Simulation summary

MgSc2Ti (P4/mmm) by r2SCAN -> volume 22.1 Å³/atom
Bi6O8S (R-3) by PBEsol -> effective mass of electrons 0.40 m0
NaVNiAs2 (I-4m2) by N12 -> DOS near E_F (about ±0.2 eV) 0.494 states/eV per atom
Sr2YFeO6 (Fm-3m) by PBEsol+DMFT (remark: not the ground state) -> maximum PM-phase persistent d-shell moment 2.891 μB, largest instantaneous d-shell moment m_inst 3.149 μB